Simulation summary

[r²SCAN+DMFT at 600 K] SrNbO3 (space group I4/mcm), double counting: following, kelvin: 600: magnetic-ion contribution to the states at the poorer edge of the DMFT gap (0 if there is no gap or a wide band sets it) = 0.00 %
[r²SCAN+DMFT at 600 K with a fixed double counting] MAB phase AlMn₂B₂, double counting: fixed, kelvin: 600: magnetic-ion contribution to the states at the poorer edge of the DMFT gap (0 if there is no gap or a wide band sets it) = 0.00 %
[PBEsol+DMFT at 600 K] VO (space group Pmmn, orthorhombic), double counting: following, kelvin: 600: magnetic-ion contribution to the states at the poorer edge of the DMFT gap (0 if there is no gap or a wide band sets it) = 91 %
[r²SCAN+DMFT at 1000 K with a fixed double counting] V₃NiO₆ (space group R3, rhombohedral), double counting: fixed, kelvin: 1000: magnetic-ion contribution to the states at the poorer edge of the DMFT gap (0 if there is no gap or a wide band sets it) = 0.00 %
[r²SCAN+DMFT at 600 K with a fixed double counting] Cu3Au-type PtNi₃, double counting: fixed, kelvin: 600: magnetic-ion contribution to the states at the poorer edge of the DMFT gap (0 if there is no gap or a wide band sets it) = 0.00 %
[r²SCAN+DMFT at 600 K with a fixed double counting] AlCuFe₆C (space group F4̄3m, cubic), double counting: fixed, kelvin: 600: magnetic-ion contribution to the states at the poorer edge of the DMFT gap (0 if there is no gap or a wide band sets it) = 0.00 %
[r²SCAN+DMFT at 600 K with a fixed double counting] Ir₂Mn₃Sb₃ (space group Imm2, orthorhombic), double counting: fixed, kelvin: 600: magnetic-ion contribution to the states at the poorer edge of the DMFT gap (0 if there is no gap or a wide band sets it) = 0.00 %
[r²SCAN+DMFT at 600 K with a fixed double counting] CoFeAs (space group F4̄3m, cubic), double counting: fixed, kelvin: 600: magnetic-ion contribution to the states at the poorer edge of the DMFT gap (0 if there is no gap or a wide band sets it) = 0.00 %
[r²SCAN+DMFT at 600 K with a fixed double counting] RhNi₄ (space group I4/m, tetragonal), double counting: fixed, kelvin: 600: magnetic-ion contribution to the states at the poorer edge of the DMFT gap (0 if there is no gap or a wide band sets it) = 0.00 %
[r²SCAN+DMFT at 600 K with a fixed double counting] ZrCo₂Ge (space group Fm3̄m, cubic), double counting: fixed, kelvin: 600: magnetic-ion contribution to the states at the poorer edge of the DMFT gap (0 if there is no gap or a wide band sets it) = 0.00 %
[r²SCAN+DMFT at 600 K] cubic perovskite CuLaO₃, double counting: following, kelvin: 600: magnetic-ion contribution to the states at the poorer edge of the DMFT gap (0 if there is no gap or a wide band sets it) = 0.00 %
[r²SCAN+DMFT at 600 K with a fixed double counting] Al₂IrFe₂ (space group I4/mmm, tetragonal), double counting: fixed, kelvin: 600: magnetic-ion contribution to the states at the poorer edge of the DMFT gap (0 if there is no gap or a wide band sets it) = 0.00 %